DFT results

## H-covered Si(001)-2×1, strained by −1.5% in its plane, reaction H* + H* → H2(g) (recombinative desorption; both atoms leave one Si atom) with both atoms from the first of two neighbouring top atoms that aren't dimerised (SiH-H and SiH-H), A = 2.29 nm² per surface cell
r2SCAN+rVV10 results
remark: not checked against measurements
reaction energy (to the separated products): 1.69 eV
reaction energy (to the adsorbed products, before desorption): 1.65 eV
desorption energy of the gaseous product: 0.04 eV

## amorphous HfO2 with 6.7 F per nm², ligand transfer F* + Al(C2H5)3 → C2H5* + AlF(C2H5)2, which hands C2H5 to a top Hf atom (originally bonded to 5 F and 1 O), 1.19 nm² cell
r2SCAN+rVV10 results
remark: not checked against measurements; one patch of a glass that a learned potential made; the surface is metastable, as it has a lower form
adsorption energy before reaction (negative if bound): -1.64 eV
reaction energy (from the separated reactants to the separated products): 0.12 eV
reaction energy (from the separated reactants to the adsorbed products, before desorption): -1.83 eV
desorption energy of the gaseous product: 1.94 eV